Computed values

formula, symmetry, case, functional, remark, initial-state ΔBE(Y 3d) vs. defect-free crystal (single atom at r = 4.9 Å from defect center) [eV]
cubic Y2O3, Ia-3, "Ge on Y's site next to Ge on Y's site, charge -2, on the Y site with 6 O at 2.25 to 2.33 Å and the Y site with 6 O at 2.28 Å", DFT (r2SCAN), "such values missed their lab check, which had only other elements", -0.49